orthorhombic ZnSnPAs (space group Pmm2); PW91; computed energy gap between occupied and unoccupied states 0.000 eV
rhombohedral Cd2Hg5Te7 (space group R3m), In substitutional on Hg (In_Hg) (site 3 of 5), 6.67% In; DFT-PBE; computed energy gap between occupied and unoccupied states 0.000 eV
tetragonal ScGaAlN3 (space group I4mm), S substitutional on N (S_N) (next to 1 Al, 1 Ga and 4 Sc), under -2% of biaxial strain in the (001) plane, 6.67% S; DFT-PBEsol; computed energy gap between occupied and unoccupied states 0.000 eV
willemite-II Si3N4 (space group I-43d), C substituting for N, 1 in 16; hybrid DFT (HSE06); computed energy gap between occupied and unoccupied states 2.432 eV; largest local magnetic moment (spin contribution) 0.380 μB
monoclinic Mo4Se5S3 (space group Cm), P substitutional on Se (P_Se) (site 2 of 5), 20% P; r2SCAN+D3(BJ); computed energy gap between occupied and unoccupied states 0.000 eV
VCr2AlO6 (space group R3); PBE+U (remark: not the ground state); computed energy gap between occupied and unoccupied states 2.084 eV
Al3Ga2P3As2 (space group Cm), neutral Al-on-Ga antisite (next to 3 As and 1 P), 30-atom cell; DFT (LDA); computed energy gap between occupied and unoccupied states 1.277 eV
rhombohedral Al2NP (space group R3m), Se substitutional on P (Se_P), 1 in 7; DFT-PBEsol; computed energy gap between occupied and unoccupied states 0.000 eV; computed largest eigenvalue gap in the neighborhood of the Fermi level 0.274 eV
InGa3As4 (space group Amm2), neutral As vacancy (next to 3 Ga and 1 In), 32-atom cell; PBE+D3(BJ); computed energy gap between occupied and unoccupied states 0.000 eV
trigonal GaAlNP (space group P3m1), neutral Ga vacancy (V_Ga) (next to 1 N and 3 P), under -1% of biaxial strain in the (0001) plane (on the ordered crystal's own axes), 32-atom cell; DFT (LDA) (remark: doubtful: the moment doesn't fit the electron count, so bands are partly filled on this k-mesh); computed energy gap between occupied and unoccupied states 0.000 eV
Na2CdSn (space group P63/mmc), neutral Cd-on-Na antisite, 32-atom cell; DFT-PBEsol; computed energy gap between occupied and unoccupied states 0.000 eV
trigonal In4P3Sb (space group P3m1), neutral In vacancy (V_In) (site 3 of 4), 32-atom cell; hybrid DFT (HSE06) (remark: doubtful: the moment doesn't fit the electron count, so bands are partly filled on this k-mesh); computed energy gap between occupied and unoccupied states 0.000 eV; net spin magnetisation per cell 2 μB; largest local magnetic moment (spin contribution) 0.433 μB
trigonal SnPtS2Se2 (space group P3m1), neutral Pt vacancy (V_Pt), 24-atom cell; PBE+D3(BJ); computed energy gap between occupied and unoccupied states 0.064 eV
trigonal SiGe (space group P3m1), neutral Si vacancy (V_Si) (site 1 of 4), 32-atom cell; DFT-PBE; computed energy gap between occupied and unoccupied states 0.000 eV
hexagonal WSeTe (space group P-6m2), Sc substitutional on W (Sc_W) (next to 6 Se), 1 in 8; rev-vdW-DF2; computed energy gap between occupied and unoccupied states 0.000 eV
trigonal SnSi2CGe2 (space group P3m1); LAK; computed energy gap between occupied and unoccupied states 0.141 eV
trigonal zinc germanium nitride (space group P3m1); HSE03; computed energy gap between occupied and unoccupied states 0.128 eV
orthorhombic dicalcium silicide (space group Pnma), Na substitutional on Ca (Na_Ca) (4-fold site), 1 in 16; revPBE; computed energy gap between occupied and unoccupied states 0.000 eV
trigonal Mo2Se3Te (space group P3m1), In substitutional on Mo (In_Mo) (next to 3 Se and 3 Te), 1 in 8; r2SCAN+rVV10 (remark: doubtful: the moment doesn't fit the electron count, so bands are partly filled on this k-mesh); computed energy gap between occupied and unoccupied states 0.000 eV
cubic Sn3PbSe4 (space group Pm-3m), neutral Se vacancy (V_Se) (next to 6 Sn), 32-atom cell; PBE0 (remark: doubtful: the step to a band edge, which was taken from another method's bands, may not hold here); computed energy gap between occupied and unoccupied states 0.000 eV
1T-HfSe2 (space group P-3m1), Sn substituting for Hf, 1 in 9; PBE+D3(BJ); computed energy gap between occupied and unoccupied states 0.000 eV
orthorhombic Cd2Mg2S3Se (space group Pmm2), Bi substitutional on Mg (Bi_Mg) (next to 4 S), 25% Bi; hybrid DFT (HSE06); computed energy gap between occupied and unoccupied states 0.231 eV; largest local magnetic moment (spin contribution) 0.357 μB
rock-salt SnSe (space group Fm-3m); rSCAN; computed energy gap between occupied and unoccupied states 0.084 eV
Sr2ZrSnO6 (space group I4/m), N substituting for O (6-fold site), 16.7% N; mBJ (remark: doubtful: the cell's symmetry or starting geometry may have kept it from a lower structure); computed energy gap between occupied and unoccupied states 0.000 eV
tetragonal barium calcium tungstate (space group I4/m), neutral interstitial F atom (F_i), 30-atom cell; HSEsol; computed energy gap between occupied and unoccupied states 3.125 eV; net spin magnetisation per cell 1 μB; largest local magnetic moment (spin contribution) 0.480 μB
rhombohedral GeSi3 (space group R3m), neutral Si vacancy (V_Si) (next to 1 Ge and 3 Si), 28-atom cell; DFT (LDA) (remark: doubtful: the moment doesn't fit the electron count, so bands are partly filled on this k-mesh); computed energy gap between occupied and unoccupied states 0.000 eV
tetragonal Sn2Ge5Si (space group I-4), B substitutional on Si (B_Si), 1 in 4; DFT-PBEsol; computed energy gap between occupied and unoccupied states 0.000 eV
HgAl2S4 (space group I41/amd), Tl substituting for Hg, 1 in 4; PBE+D3; computed energy gap between occupied and unoccupied states 0.000 eV
hexagonal WMoTe4 (space group P-6m2), Sc substitutional on Mo (Sc_Mo), 1 in 4; hybrid DFT (HSE06) (remark: doubtful: the step to a band edge, which was taken from another method's bands, may not hold here); computed energy gap between occupied and unoccupied states 0.000 eV
rhombohedral Al4PAs3 (space group R3m), Ga substitutional on Al (Ga_Al) (site 1 of 4), under +3% of biaxial strain in the (0001) plane ({111} on the underlying cubic axes), 1 in 16; PBE0@PBE; computed energy gap between occupied and unoccupied states 2.448 eV
β-tungsten disilicide, Mn substitutional on W (Mn_W), 1 in 9; hybrid DFT (HSE06) (remark: doubtful: the moment doesn't fit the electron count, so bands are partly filled on this k-mesh); computed energy gap between occupied and unoccupied states 0.000 eV; net spin magnetisation per cell 1.75 μB; largest local magnetic moment (spin contribution) 2.840 μB
double perovskite cesium silver indium bromide; HSEsol; computed energy gap between occupied and unoccupied states 1.228 eV